Relaxed structures from a DFT study of these cases:
- bis(ethylcyclopentadienyl)ruthenium adsorbed on a full inhibitor layer of (3-aminopropyl)triethoxysilane (bound by APTES + H* → SiC7H18NO2* + C2H6O; 0.7 per nm²) on methylated amorphous SiO2 (a model of SiOCH), with 2.8 Si-CH3 and 1.4 OH per nm²
- the reaction [C7H17NO2Si]H* + Ru(EtCp)2 → [C7H17NO2Si]Ru(EtCp)* + EtCpH (Ru(EtCp)2 = bis(ethylcyclopentadienyl)ruthenium) at a full inhibitor layer of (3-aminopropyl)triethoxysilane (bound by APTES + H* → SiC7H18NO2* + C2H6O; 0.7 per nm²) on methylated amorphous SiO2 (a model of SiOCH), with 2.8 Si-CH3 and 1.4 OH per nm²
- the reaction O-H* + Ru(EtCp)2 → O-Ru(EtCp)* + EtCpH (Ru(EtCp)2 = bis(ethylcyclopentadienyl)ruthenium) at a full inhibitor layer of (3-aminopropyl)triethoxysilane (bound by APTES + H* → SiC7H18NO2* + C2H6O; 0.7 per nm²) on methylated amorphous SiO2 (a model of SiOCH), with 2.8 Si-CH3 and 1.4 OH per nm²

They can include metastable forms and reference structures, such as a clean host or a free molecule. Learned potentials proposed many of the starting structures, and made any amorphous part.

A slab (C25H55NO58RuSi30), relaxed in r2SCAN+rVV10 with the first 34 atoms held:
170
Lattice="12.0481 0 0 -0.1842 12.0409 0 0 0 30" pbc="T T F"
H 6.495 8.504 6
H 1.397 2.37 6.221
H 5.891 4.253 6.189
H 11.44 11.547 6.235
O 0.269 11.591 6.618
O 0.771 2.226 6.933
O 8.161 3.645 7.092
H 10.633 4.226 7.212
Si 6.606 3.958 7.436
Si 6.571 8.685 7.449
Si 0.771 0.764 7.654
O 7.192 10.182 7.744
H 2.94 4.14 7.884
Si 9.444 3.98 8.027
O 5.941 2.668 8.148
O 7.549 7.546 8.092
O 5.076 8.57 8.086
O 2.237 0.405 8.21
O 6.488 5.182 8.481
O 9.145 0.083 8.704
O 11.695 0.874 8.784
O 9.067 5.368 8.81
O 3.884 10.753 8.875
O 9.703 2.679 8.951
Si 7.654 6.183 8.968
Si 7.948 10.878 9.001
Si 3.326 0.06 9.346
Si 10.2 1.178 9.301
Si 4.285 9.267 9.312
O 8.806 9.659 9.647
O 2.968 8.441 9.835
O 6.863 11.426 10.101
O 5.329 9.28 10.562
O 2.308 11.819 10.685
Si 3.024 4.286 9.321
O 3.045 5.883 9.448
O 4.473 1.161 9.663
Si 5.366 2.513 9.663
O 4.384 3.74 9.994
O 1.812 3.555 10.115
O 7.328 6.361 10.559
Si 2.863 7.013 10.553
O 6.54 2.646 10.779
O 10.353 1.099 10.902
O 1.402 6.762 11.215
Si 9.186 9.462 11.206
O 11.752 3.279 11.539
O 10.67 9.973 11.512
Si 1.321 3.288 11.637
O 4.126 7.038 11.583
O 9.003 7.931 11.616
O 9.058 3.193 11.742
Si 7.098 11.489 11.723
Si 10.464 2.378 11.899
Si 4.98 8.397 11.918
O 7.938 0.88 12.017
Si 7.62 2.459 11.97
Si 7.7 7.038 11.988
Si 1.967 0.263 12.121
O 8.169 10.352 12.094
O 1.945 1.895 12.217
O 0.287 11.78 12.31
O 6.418 7.947 12.492
O 1.782 4.548 12.579
Si 1.193 6.072 12.667
Si 11.411 10.569 12.811
O 5.894 11.313 12.802
O 4.022 9.242 12.914
O 11.738 6.006 13.267
O 8.073 6.122 13.261
O 2.661 11.558 13.256
O 10.723 1.857 13.399
O 0.216 9.32 13.39
O 7.136 2.837 13.471
O 1.941 7.143 13.65
H 10.162 8.311 13.816
O 10.405 11.254 13.894
H 8.597 9.091 13.973
Si 3.306 10.249 13.967
H 5.518 6.509 14.169
Si 10.269 0.715 14.443
Si 1.106 8.367 14.354
C 9.286 8.407 14.452
Si 5.865 11.394 14.466
O 8.691 0.917 14.693
Si 7.398 1.915 14.812
Si 8.585 6.728 14.752
O 6.113 0.919 14.906
Si 11.507 6.068 14.912
O 2.243 9.406 14.889
H 5.375 3.979 14.986
C 4.937 6.165 15.008
O 4.422 10.826 14.962
O 9.94 5.868 15.199
H 8.115 10.595 15.172
H 0.069 3.761 15.385
O 0.097 7.569 15.367
H 9.598 8.843 15.402
H 6.869 9.352 15.42
C 7.078 10.424 15.429
C 4.921 4.822 15.479
H 1.484 4.817 15.57
H 1.864 0.862 15.821
O 11.097 0.951 15.794
C 0.41 4.733 15.751
H 3.998 8.042 15.769
O 7.496 6.719 15.876
C 4.187 6.988 15.879
H 8.102 3.879 16.071
C 7.62 2.929 16.31
H 6.923 10.783 16.451
C 4.146 4.817 16.676
H 4.091 1.228 16.831
H 6.678 3.163 16.804
H 0.234 4.749 16.828
H 10.717 10.11 16.84
C 1.944 1.193 16.863
H 1.811 2.283 16.87
C 3.671 6.151 16.924
H 8.263 2.393 17.013
Ru 5.861 6.116 17.03
H 3.921 3.947 17.275
C 3.286 0.808 17.438
Si 11.376 0.917 17.393
H 1.73 6.773 17.386
H 3.216 11.764 17.435
H 11.907 8.078 17.532
O 0.904 0.575 17.633
H 4.905 9.333 17.564
H 8.709 6.984 17.786
H 7.407 9.309 17.808
O 11.015 2.423 17.934
C 2.657 6.573 17.937
C 10.438 10.223 17.896
H 9.101 11.931 17.862
H 9.554 9.597 18.045
H 8.039 4.444 18.212
C 10.116 11.691 18.208
C 7.459 5.324 18.434
H 2.946 7.536 18.372
H 3.383 1.167 18.466
N 11.697 8.228 18.515
C 5.39 9.632 18.496
H 5.475 10.721 18.493
H 2.017 4.608 18.572
C 8.052 6.697 18.606
C 6.762 7.488 18.624
C 6.758 8.978 18.622
H 0.422 10.243 18.591
H 10.972 4.938 18.776
C 11.552 9.665 18.765
C 6.17 5.294 19
C 2.375 5.539 19.017
H 0.44 7.869 19.035
H 0.537 3.01 19.141
C 5.731 6.656 19.115
C 11.498 2.883 19.196
H 5.603 4.417 19.282
H 4.734 9.361 19.326
H 10.096 11.847 19.293
H 8.622 6.805 19.544
H 4.778 6.982 19.502
H 7.25 9.32 19.546
C 10.824 4.187 19.554
H 3.265 5.304 19.603
H 9.75 4.042 19.683
H 1.602 5.887 19.704
H 11.28 9.8 19.818
H 11.303 2.132 19.973
H 11.23 4.577 20.49

A slab (C18H45NO58RuSi30), relaxed in r2SCAN+rVV10 with the first 34 atoms held:
153
Lattice="12.0481 0 0 -0.1842 12.0409 0 0 0 30" pbc="T T F"
H 6.495 8.504 6
H 1.397 2.37 6.221
H 5.891 4.253 6.189
H 11.44 11.547 6.235
O 0.269 11.591 6.618
O 0.771 2.226 6.933
O 8.161 3.645 7.092
H 10.633 4.226 7.212
Si 6.606 3.958 7.436
Si 6.571 8.685 7.449
Si 0.771 0.764 7.654
O 7.192 10.182 7.744
H 2.94 4.14 7.884
Si 9.444 3.98 8.027
O 5.941 2.668 8.148
O 7.549 7.546 8.092
O 5.076 8.57 8.086
O 2.237 0.405 8.21
O 6.488 5.182 8.481
O 9.145 0.083 8.704
O 11.695 0.874 8.784
O 9.067 5.368 8.81
O 3.884 10.753 8.875
O 9.703 2.679 8.951
Si 7.654 6.183 8.968
Si 7.948 10.878 9.001
Si 3.326 0.06 9.346
Si 10.2 1.178 9.301
Si 4.285 9.267 9.312
O 8.806 9.659 9.647
O 2.968 8.441 9.835
O 6.863 11.426 10.101
O 5.329 9.28 10.562
O 2.308 11.819 10.685
Si 3.033 4.282 9.318
O 3.076 5.879 9.434
O 4.476 1.158 9.663
Si 5.37 2.508 9.664
O 4.39 3.735 10.003
O 1.818 3.548 10.104
O 7.32 6.388 10.54
Si 2.868 7.008 10.535
O 6.541 2.635 10.786
O 10.349 1.093 10.903
O 1.393 6.744 11.158
Si 9.184 9.47 11.209
O 11.763 3.259 11.535
O 10.665 10.002 11.501
Si 1.331 3.281 11.629
O 4.122 7.039 11.578
O 9.017 7.945 11.649
O 9.063 3.196 11.711
Si 7.097 11.492 11.733
Si 10.463 2.377 11.896
Si 4.993 8.388 11.919
O 7.937 0.882 12.048
Si 7.632 2.465 11.971
Si 7.711 7.034 11.969
Si 1.964 0.259 12.124
O 8.155 10.342 12.097
O 1.966 1.894 12.215
O 0.273 11.809 12.339
O 1.788 4.558 12.549
O 6.424 7.917 12.497
Si 1.176 6.075 12.617
Si 11.361 10.615 12.819
O 5.906 11.318 12.831
O 4.055 9.234 12.933
H 4.872 4.788 12.977
O 8.12 6.018 13.141
O 11.727 5.977 13.215
O 2.658 11.532 13.242
O 10.684 1.882 13.409
O 7.165 2.889 13.465
O 0.128 9.368 13.451
O 1.889 7.188 13.577
O 10.29 11.294 13.841
C 4.516 4.856 13.996
Si 3.31 10.236 13.973
H 9.939 8.364 14.147
H 8.268 8.894 14.157
Si 1.063 8.383 14.334
H 4.493 7.073 14.41
Si 10.225 0.746 14.46
Si 5.848 11.444 14.494
H 4.22 2.7 14.562
Si 8.538 6.47 14.694
C 8.984 8.259 14.665
O 8.674 1.043 14.807
Si 7.345 2.009 14.841
C 4.165 3.744 14.837
C 4.335 6.063 14.751
O 6.079 0.984 14.882
Si 11.525 6.029 14.864
O 2.236 9.383 14.869
O 4.404 10.86 14.966
O 9.967 5.765 15.126
O 0.062 7.545 15.32
H 8.083 10.648 15.303
H 1.476 4.68 15.366
C 7.035 10.527 15.548
H -0.026 3.763 15.592
Ru 5.783 4.88 15.645
H 6.79 9.466 15.584
C 0.45 4.737 15.73
O 7.429 5.985 15.712
H 9.122 8.63 15.682
O 11.141 0.858 15.768
H 1.748 0.281 16.058
C 3.793 4.259 16.109
C 3.903 5.696 16.074
H 1.907 2.038 16.158
H 8.219 3.805 16.324
C 7.457 3.028 16.372
H 6.867 10.933 16.552
H 4.053 0.984 16.771
C 1.91 1.116 16.751
H 6.474 3.424 16.758
H 0.488 4.945 16.802
H 10.605 10.126 16.875
H 3.515 3.672 16.97
H 2.528 6.995 16.994
H 4.189 7.543 17.061
H 7.751 2.354 17.184
C 3.559 6.654 17.165
Si 11.303 1.083 17.374
H 0.184 8.196 17.402
C 3.222 0.946 17.479
O 0.847 1.164 17.706
O 10.567 2.499 17.719
H 10.128 5.087 17.713
H 0.791 10.556 17.763
C 10.705 10.31 17.953
H 3.068 12.025 17.995
H 9.207 11.867 18.065
H 3.352 1.733 18.224
N 0.305 8.54 18.349
C 10.277 11.747 18.282
C 0.081 9.986 18.384
H 10.037 9.599 18.45
C 3.681 6.072 18.567
H 1.261 8.33 18.613
H 11.988 3.655 18.673
C 10.058 4.624 18.698
H 2.976 5.252 18.719
H 4.689 5.688 18.739
C 10.929 3.393 18.773
H 9.011 4.37 18.874
H 3.475 6.829 19.323
H 10.368 5.356 19.446
H 0.229 10.327 19.414
H 10.374 11.922 19.361
H 10.807 2.891 19.741

A slab (C11H37NO58Si30), relaxed in r2SCAN+rVV10 with the first 34 atoms held:
137
Lattice="12.0481 0 0 -0.1842 12.0409 0 0 0 27.5" pbc="T T F"
H 6.495 8.504 6
H 1.397 2.37 6.221
H 5.891 4.253 6.189
H 11.44 11.547 6.235
O 0.269 11.591 6.618
O 0.771 2.226 6.933
O 8.161 3.645 7.092
H 10.633 4.226 7.212
Si 6.606 3.958 7.436
Si 6.571 8.685 7.449
Si 0.771 0.764 7.654
O 7.192 10.182 7.743
H 2.94 4.14 7.884
Si 9.444 3.98 8.027
O 5.941 2.668 8.148
O 7.549 7.546 8.092
O 5.076 8.57 8.086
O 2.237 0.405 8.21
O 6.488 5.182 8.481
O 9.145 0.083 8.704
O 11.695 0.874 8.784
O 9.067 5.368 8.81
O 3.884 10.753 8.875
O 9.703 2.679 8.951
Si 7.654 6.183 8.968
Si 7.948 10.878 9
Si 3.326 0.06 9.347
Si 10.2 1.178 9.301
Si 4.285 9.267 9.312
O 8.806 9.659 9.647
O 2.968 8.441 9.835
O 6.863 11.426 10.101
O 5.329 9.28 10.562
O 2.308 11.819 10.685
Si 3.016 4.298 9.332
O 3.015 5.893 9.469
O 4.474 1.163 9.663
Si 5.369 2.514 9.671
O 4.384 3.744 9.991
O 1.803 3.602 10.156
O 7.303 6.467 10.515
Si 2.852 7.023 10.58
O 6.538 2.628 10.811
O 10.325 1.085 10.904
Si 9.203 9.479 11.211
O 1.413 6.792 11.293
O 10.683 10.029 11.464
O 11.733 3.252 11.556
O 4.138 7.033 11.583
Si 1.304 3.317 11.674
O 9.018 7.967 11.723
Si 7.095 11.466 11.715
Si 10.47 2.325 11.935
O 9.046 3.152 11.875
Si 4.969 8.403 11.919
Si 7.581 2.413 12.039
Si 7.671 7.091 11.952
Si 2.009 0.299 12.131
O 7.932 0.846 12.065
O 8.18 10.351 12.096
O 1.982 1.934 12.22
O 0.314 11.85 12.332
O 6.409 7.97 12.519
O 1.69 4.576 12.651
O 5.866 11.26 12.744
Si 1.161 6.123 12.756
Si 11.436 10.613 12.767
O 3.973 9.248 12.868
O 7.983 5.953 13.03
O 11.697 6.131 13.347
O 0.298 9.371 13.253
O 2.743 11.621 13.256
O 10.756 1.806 13.424
O 7.076 2.76 13.542
O 1.928 7.176 13.747
H 9.247 3.894 13.761
O 10.393 11.228 13.863
Si 3.355 10.283 13.954
Si 1.134 8.494 14.33
Si 5.966 11.244 14.41
Si 10.313 0.68 14.502
O 9.183 4.294 14.639
Si 8.494 5.776 14.569
H 7.051 9.109 14.725
H 8.276 10.372 14.718
O 8.767 0.999 14.836
O 6.218 0.727 14.925
Si 7.375 1.861 14.911
Si 11.287 6.507 14.917
O 9.695 6.842 14.908
O 2.259 9.511 14.881
O 4.531 10.713 14.949
C 7.272 10.126 15.055
H 1.624 1.272 15.152
H 3.912 2.203 15.27
O 0.033 7.894 15.351
H 6.252 5.441 15.497
C 7.117 6.056 15.749
H 6.807 7.102 15.701
O 11.205 0.828 15.809
H 11.508 4.205 15.763
H 2.754 3.308 16.037
C 2.189 1.235 16.092
C 3.229 2.329 16.112
C 11.809 5.198 16.092
H 7.252 10.146 16.148
H 2.671 0.252 16.157
H 0.846 5.218 16.213
C 7.218 2.767 16.496
H 6.273 3.309 16.547
H 10.297 9.994 16.463
H 8.036 3.455 16.69
H 7.415 5.847 16.777
H 9.214 7.83 16.919
H 3.806 2.289 17.037
H 11.364 5.39 17.072
H 0.574 10.394 17.141
O 1.294 1.396 17.194
Si 11.905 0.629 17.277
H 7.203 2.011 17.285
H 10.212 2.968 17.405
C 10.509 10.11 17.533
C 11.824 10.879 17.716
H 11.436 8.196 17.809
N 9.383 7.877 17.919
H 9.672 10.676 17.96
C 10.549 8.722 18.172
H 8.556 8.297 18.331
O 11.001 1.346 18.42
C 10.659 2.733 18.379
H 11.571 3.33 18.476
H 0.093 10.832 18.765
H 10.67 8.823 19.255
H 8.786 2.445 19.396
C 9.692 3.045 19.494
H 9.415 4.101 19.466
H 10.144 2.829 20.463

A slab (C11H37NO58Si30), relaxed in r2SCAN+rVV10 with the first 34 atoms held:
137
Lattice="12.0481 0 0 -0.1842 12.0409 0 0 0 27.5" pbc="T T F"
H 6.495 8.504 6
H 1.397 2.37 6.221
H 5.891 4.253 6.189
H 11.44 11.547 6.235
O 0.269 11.591 6.618
O 0.771 2.226 6.933
O 8.161 3.645 7.092
H 10.633 4.226 7.212
Si 6.606 3.958 7.436
Si 6.571 8.685 7.449
Si 0.771 0.764 7.654
O 7.192 10.182 7.743
H 2.94 4.14 7.884
Si 9.444 3.98 8.027
O 5.941 2.668 8.148
O 7.549 7.546 8.092
O 5.076 8.57 8.086
O 2.237 0.405 8.21
O 6.488 5.182 8.481
O 9.145 0.083 8.704
O 11.695 0.874 8.784
O 9.067 5.368 8.81
O 3.884 10.753 8.875
O 9.703 2.679 8.951
Si 7.654 6.183 8.968
Si 7.948 10.878 9
Si 3.326 0.06 9.347
Si 10.2 1.178 9.301
Si 4.285 9.267 9.312
O 8.806 9.659 9.647
O 2.968 8.441 9.835
O 6.863 11.426 10.101
O 5.329 9.28 10.562
O 2.308 11.819 10.685
Si 3.017 4.299 9.331
O 3.019 5.893 9.471
O 4.474 1.163 9.663
Si 5.368 2.514 9.67
O 4.384 3.744 9.991
O 1.803 3.6 10.15
O 7.302 6.467 10.515
Si 2.852 7.024 10.582
O 6.538 2.633 10.811
O 10.327 1.087 10.903
Si 9.202 9.48 11.213
O 1.41 6.786 11.291
O 11.732 3.258 11.546
O 10.683 10.02 11.475
O 4.134 7.04 11.589
Si 1.304 3.312 11.666
O 9.015 7.968 11.722
Si 7.095 11.471 11.715
Si 10.472 2.33 11.929
O 9.047 3.158 11.872
Si 4.966 8.41 11.924
Si 7.583 2.417 12.037
Si 7.668 7.094 11.951
Si 2.006 0.291 12.131
O 7.936 0.852 12.055
O 8.18 10.356 12.097
O 1.972 1.925 12.211
O 0.313 11.834 12.327
O 6.408 7.973 12.519
O 1.698 4.567 12.647
O 5.868 11.277 12.749
Si 1.166 6.112 12.754
Si 11.442 10.6 12.776
O 3.982 9.257 12.882
O 7.986 5.959 13.032
O 0.289 9.352 13.275
O 2.74 11.612 13.25
O 10.765 1.809 13.416
O 11.706 6.11 13.356
O 7.082 2.763 13.542
H 9.233 3.901 13.734
O 1.937 7.163 13.742
O 10.41 11.228 13.878
Si 3.351 10.288 13.972
Si 1.144 8.475 14.339
Si 5.959 11.261 14.415
Si 10.32 0.687 14.494
O 9.192 4.294 14.616
Si 8.502 5.776 14.566
H 7.036 9.123 14.743
H 8.268 10.38 14.715
O 8.768 0.985 14.812
H 2.903 1.636 14.76
O 6.217 0.744 14.936
Si 7.388 1.863 14.908
Si 11.298 6.481 14.926
O 9.709 6.832 14.918
O 2.267 9.491 14.887
O 4.527 10.731 14.959
C 7.266 10.142 15.06
O 0.057 7.857 15.367
H 1.613 2.587 15.504
H 6.264 5.432 15.495
C 2.389 1.837 15.701
C 7.125 6.052 15.748
H 6.809 7.096 15.695
O 11.17 0.875 15.83
H 11.445 4.175 15.778
O 1.787 0.602 16.116
C 11.796 5.156 16.098
H 0.837 5.13 16.196
H 7.251 10.174 16.153
H 10.521 9.983 16.256
H 3.835 3.261 16.389
C 7.298 2.762 16.504
H 6.385 3.351 16.59
C 3.37 2.335 16.738
H 8.156 3.404 16.679
H 7.424 5.85 16.777
H 9.181 7.982 16.825
Si 0.346 0.53 16.866
H 4.154 1.593 16.896
H 11.382 5.365 17.088
H 0.755 10.231 17.155
H 7.266 1.998 17.286
C 10.648 10.191 17.324
H 10.569 2.696 17.59
C -0.042 10.863 17.562
H 9.823 10.86 17.602
H 2.865 2.532 17.684
N 9.278 8.125 17.826
H 11.356 8.237 17.849
O 0.305 1.725 17.98
H 8.469 8.659 18.123
C 10.502 8.878 18.091
C 11.188 2.399 18.444
H 0.156 10.929 18.639
H 9.99 0.661 18.907
H 11.533 3.311 18.937
H 10.557 9.074 19.167
C 10.384 1.549 19.406
H 9.538 2.119 19.796
H 11.002 1.227 20.245

A slab (C25H55NO58RuSi30), relaxed in r2SCAN+rVV10 with the first 34 atoms held:
170
Lattice="12.0481 0 0 -0.1842 12.0409 0 0 0 30" pbc="T T F"
H 6.495 8.504 6
H 1.397 2.37 6.221
H 5.891 4.253 6.189
H 11.44 11.547 6.236
O 0.269 11.591 6.618
O 0.771 2.226 6.933
O 8.161 3.645 7.092
H 10.633 4.226 7.212
Si 6.606 3.958 7.436
Si 6.571 8.685 7.449
Si 0.771 0.764 7.654
O 7.192 10.182 7.744
H 2.94 4.14 7.884
Si 9.444 3.98 8.027
O 5.941 2.668 8.148
O 7.549 7.546 8.092
O 5.076 8.57 8.086
O 2.237 0.405 8.21
O 6.488 5.182 8.481
O 9.145 0.083 8.704
O 11.695 0.874 8.784
O 9.067 5.368 8.81
O 3.884 10.753 8.875
O 9.703 2.679 8.951
Si 7.654 6.183 8.968
Si 7.948 10.878 9.001
Si 3.326 0.06 9.346
Si 10.2 1.178 9.301
Si 4.285 9.267 9.312
O 8.806 9.659 9.647
O 2.968 8.441 9.835
O 6.863 11.426 10.101
O 5.329 9.28 10.562
O 2.308 11.819 10.685
Si 3.013 4.298 9.33
O 3 5.893 9.467
O 4.47 1.166 9.662
Si 5.364 2.516 9.668
O 4.384 3.75 9.987
O 1.805 3.592 10.152
O 7.308 6.464 10.514
Si 2.845 7.023 10.58
O 6.53 2.626 10.81
O 10.324 1.093 10.904
Si 9.207 9.491 11.214
O 1.403 6.79 11.294
O 11.726 3.266 11.534
O 10.679 10.048 11.499
O 4.137 7.026 11.576
Si 1.298 3.313 11.667
O 9.029 7.975 11.711
Si 7.09 11.469 11.716
Si 10.457 2.348 11.919
O 9.029 3.164 11.859
Si 7.69 7.092 11.944
Si 4.975 8.392 11.914
Si 7.573 2.415 12.037
Si 2.013 0.291 12.137
O 7.928 0.849 12.066
O 8.175 10.354 12.096
O 1.967 1.927 12.22
O 0.327 11.828 12.36
O 6.416 7.952 12.512
O 1.686 4.572 12.646
O 5.862 11.26 12.743
Si 1.156 6.119 12.759
Si 11.424 10.619 12.814
O 3.984 9.234 12.869
O 8.049 5.961 13.014
O 0.235 9.355 13.337
O 2.759 11.611 13.254
O 10.744 1.846 13.412
O 11.701 6.114 13.38
O 7.062 2.761 13.538
O 1.93 7.177 13.737
H 9.193 3.88 13.827
O 10.401 11.277 13.905
Si 3.366 10.27 13.954
Si 1.131 8.473 14.362
Si 5.976 11.228 14.411
Si 10.313 0.74 14.511
Si 8.491 5.808 14.576
H 7.132 9.123 14.587
O 9.127 4.304 14.692
H 8.298 10.425 14.732
O 8.764 1.037 14.847
O 6.219 0.713 14.926
Si 7.356 1.866 14.911
O 2.266 9.5 14.877
Si 11.306 6.463 14.962
O 9.717 6.818 14.982
C 7.298 10.112 15.019
O 4.54 10.695 14.952
H 1.594 1.828 15.266
H 6.628 7.143 15.338
O 0.087 7.822 15.413
H 4.002 2.305 15.539
H 6.244 5.43 15.461
C 7.03 6.17 15.628
H 2.463 0.392 15.829
O 11.209 0.986 15.805
H 11.433 4.135 15.766
C 2.149 1.404 16.113
H 0.861 5.05 16.133
C 11.818 5.102 16.089
H 7.263 10.015 16.108
H 10.354 9.541 16.243
C 3.36 2.25 16.421
C 7.147 2.779 16.485
H 6.17 3.263 16.508
H 0.467 10.366 16.594
H 3.058 3.26 16.706
H 7.92 3.515 16.681
H 7.25 6.223 16.694
H 11.461 5.292 17.105
H 9.618 10.882 17.096
Si 11.914 0.553 17.221
H 3.937 1.815 17.24
C 10.405 10.12 17.168
O 1.298 1.34 17.258
H 7.156 2.037 17.289
C 11.807 10.759 17.328
H 8.809 7.938 17.47
H 5.905 11.155 17.562
H 3.424 11.328 17.566
H 10.136 2.788 17.754
H 6.021 4.936 17.945
H 3.904 9.689 17.991
H 8.624 5.404 18.118
N 8.761 8.59 18.251
H 0.183 10.495 18.305
C 3.931 10.729 18.323
C 10.066 9.222 18.356
O 11.009 1.05 18.471
H 10.877 8.478 18.452
C 5.365 11.201 18.517
C 10.527 2.373 18.693
H 3.719 5.51 18.699
H 5.56 0.226 18.786
H 4.774 6.935 18.768
H 8.166 10.816 18.891
H 11.36 3.009 19.015
C 5.814 5.056 19.008
C 8.349 5.672 19.128
C 4.589 5.947 19.192
H 10.1 9.825 19.268
H 3.361 10.807 19.251
H 8.606 1.721 19.394
H 5.598 4.05 19.391
C 6.148 10.454 19.538
C 9.446 2.321 19.746
C 7.046 5.557 19.69
Ru 7.857 7.712 19.812
C 7.588 10.768 19.821
H 9.084 3.323 19.979
H 10.309 6.337 20.038
C 9.244 6.186 20.134
H 4.344 6.078 20.248
H 4.74 9.006 20.333
C 5.737 9.428 20.322
H 7.679 11.753 20.301
H 9.832 1.864 20.658
C 8.016 9.655 20.761
C 7.128 5.976 21.046
C 6.832 8.958 21.165
C 8.469 6.369 21.334
H 8.857 9.802 21.43
H 6.297 6.022 21.734
H 6.672 8.502 22.134
H 8.849 6.713 22.284

A slab (C18H45NO58RuSi30), relaxed in r2SCAN+rVV10 with the first 34 atoms held:
153
Lattice="12.0481 0 0 -0.1842 12.0409 0 0 0 30" pbc="T T F"
H 6.495 8.504 6
H 1.397 2.37 6.221
H 5.891 4.253 6.189
H 11.44 11.547 6.235
O 0.269 11.591 6.618
O 0.771 2.226 6.933
O 8.161 3.645 7.092
H 10.633 4.226 7.212
Si 6.606 3.958 7.436
Si 6.571 8.685 7.449
Si 0.771 0.764 7.654
O 7.192 10.182 7.744
H 2.94 4.14 7.884
Si 9.444 3.98 8.027
O 5.941 2.668 8.148
O 7.549 7.546 8.092
O 5.076 8.57 8.086
O 2.237 0.405 8.21
O 6.488 5.182 8.481
O 9.145 0.083 8.704
O 11.695 0.874 8.784
O 9.067 5.368 8.81
O 3.884 10.753 8.875
O 9.703 2.679 8.951
Si 7.654 6.183 8.968
Si 7.948 10.878 9.001
Si 3.326 0.06 9.346
Si 10.2 1.178 9.301
Si 4.285 9.267 9.312
O 8.806 9.659 9.647
O 2.968 8.441 9.835
O 6.863 11.426 10.101
O 5.329 9.28 10.562
O 2.308 11.819 10.685
Si 3.023 4.297 9.33
O 3.039 5.893 9.456
O 4.475 1.161 9.662
Si 5.371 2.51 9.671
O 4.387 3.739 9.994
O 1.803 3.61 10.15
O 7.301 6.461 10.516
Si 2.859 7.019 10.569
O 6.545 2.619 10.807
O 10.33 1.091 10.904
Si 9.193 9.476 11.215
O 1.413 6.775 11.264
O 10.671 10.027 11.476
O 11.737 3.261 11.557
O 4.133 7.034 11.585
Si 1.309 3.319 11.668
O 9.011 7.961 11.725
Si 7.087 11.467 11.716
Si 10.474 2.331 11.936
O 9.047 3.154 11.875
Si 4.963 8.405 11.919
Si 7.585 2.408 12.038
Si 7.662 7.088 11.953
Si 2.001 0.297 12.129
O 7.94 0.841 12.069
O 8.161 10.341 12.095
O 1.977 1.931 12.209
O 0.306 11.845 12.328
O 6.401 7.964 12.519
O 1.714 4.576 12.644
Si 1.179 6.122 12.734
O 5.849 11.277 12.735
Si 11.419 10.621 12.778
O 3.973 9.254 12.87
O 7.965 5.951 13.04
O 11.719 6.114 13.331
O 0.268 9.378 13.286
O 2.728 11.621 13.261
O 10.759 1.821 13.43
O 7.073 2.762 13.535
O 1.933 7.197 13.709
H 9.225 3.87 13.77
O 10.372 11.25 13.861
Si 3.351 10.288 13.957
Si 1.134 8.493 14.331
Si 5.96 11.247 14.404
Si 10.314 0.7 14.513
O 9.164 4.281 14.643
Si 8.514 5.777 14.561
H 7.072 9.126 14.604
H 8.271 10.404 14.741
O 6.22 0.729 14.921
O 8.776 1.042 14.868
Si 7.364 1.874 14.913
Si 11.323 6.479 14.902
O 9.734 6.823 14.868
O 2.259 9.51 14.883
C 7.259 10.118 15.018
O 4.521 10.727 14.952
H 3.43 1.953 15.19
H 1.75 2.526 15.213
O 0.064 7.857 15.364
H 6.278 5.557 15.597
H 11.497 4.168 15.733
O 11.242 0.828 15.804
C 2.58 2.185 15.837
C 7.199 6.101 15.805
H 4.329 6.879 15.77
H 6.948 7.186 15.788
H 3.092 5.628 15.876
H 1.893 0.149 15.955
C 11.821 5.153 16.065
H 7.199 10.032 16.107
H 0.859 5.149 16.182
H 10.203 9.918 16.347
C 3.568 6.444 16.422
C 7.134 2.795 16.48
H 2.862 2.997 16.511
H 6.164 3.295 16.485
C 2.181 0.963 16.634
H 2.814 7.215 16.599
H 7.913 3.518 16.698
H 9.268 7.685 16.66
H 7.544 5.78 16.814
H 11.387 5.346 17.049
H 3.021 0.601 17.234
H 7.119 2.05 17.281
H 10.065 3.097 17.276
Si 11.671 0.62 17.377
H 4.555 8.889 17.373
C 10.123 10.154 17.413
O 1.109 1.274 17.528
H 0.23 10.344 17.516
H 9.236 10.789 17.527
H 4.768 5.056 17.566
N 8.901 8.001 17.553
C 4.162 5.954 17.736
Ru 7.078 7.539 17.915
C 11.392 10.884 17.871
C 5.096 8.366 18.148
C 9.889 8.849 18.183
O 10.652 1.432 18.349
C 10.46 2.844 18.268
H 10.853 8.32 18.258
H 11.428 3.345 18.376
H 3.349 5.635 18.4
C 5.002 6.972 18.444
H 11.458 10.875 18.966
C 6.042 8.962 19.058
H 6.3 10.01 19.106
H 9.571 9.078 19.205
H 8.55 2.773 19.256
C 9.505 3.291 19.348
H 9.323 4.366 19.269
C 5.905 6.694 19.512
C 6.547 7.923 19.907
H 6.067 5.722 19.955
H 9.917 3.079 20.336
H 7.25 8.042 20.718
